Calculated properties

YIrAl4Si2 in #123, Ni substituting for Ir, site fraction 1/4 by GGA-PBEsol → DOS within ~0.4 eV of EF 0.332 states/eV per atom
RbNiInCl6 in #149, (11-20) face, 6.3 Å slab by SOGGA → EA 5.6 eV
ZrNbTiGe2 in #65 by SevenNet-0 (machine-learned potential) → volume 18 A^3/atom
HfPtNi4 in #216, Au substituting for Pt, site fraction 1/4 by AM05 → DOS within ~0.4 eV of EF 1.097 states/eV per atom